Computed values

With HSE06-D3(BJ)//r2SCAN+rVV10, we obtain for the ligand transfer F* + BCl3 → Cl* + BFCl2, which hands Cl to a top La atom (originally bonded to 9 F; already with 1 Cl in place of as many F) on LaF₃(0001) surface (1.33 nm² cell) (remark: r2SCAN+rVV10 missed its lab check on barriers; a lower path may exist; other bonds change too) an activation barrier (from the adsorbed state) of 0.58 eV, a transition-state energy (relative to the separated reactants) of -0.81 eV and a reverse barrier (from the adsorbed products) of 0.44 eV. With HISS, we obtain for titanium-site scandium in anatase titanium(IV) oxide (I4₁/amd) (net spin 1 μB at charge 0 and 0 μB at charge -1) (remark: the same atoms are lower as another defect) a mass-weighted displacement ΔQ between the charge states (0/-1) of 2.68 amu^½ Å and a largest displacement of an atom between the charge states (0/-1) of 0.23 Å.